Calculated properties

Calculations on a sheet of monoclinic GeAs in C2/m (1 layer) with rev-vdW-DF2 yield a conduction-band effective mass of 0.16 mₑ.

With DFT-PBEsol, we obtain for a Ti-on-Ni substitution (TiNi) (site 5 of 8) in Ni<sub>8</sub>GeSi<sub>3</sub> in Pm (1/16 substitution) an a of 4.962 Å, a b of 3.720 Å, a cell length c of 7.221 Å, an average nearest-neighbor distance at the 13-coordinate dopant site of 2.610 Å and an atomic volume change ΔΩ/Ω<sub>0</sub> of 2.407 %.

Calculations on CsCl-type TiRu with DFT-PBEsol yield a density of states N(E) averaged over approximately E<sub>F</sub> ± 0.2 eV of 0.255 states/eV per atom and a ⟨v<sub>F</sub>⟩ of 7.085 10⁵ m/s.

With revPBE, we obtain for the (010) facet of HfVO<sub>4</sub> in Cmmm (film thickness 6.7 Å) (remark: doubtful: it includes the strain energy of another functional's geometry) a surface energy of 0.32 J/m2.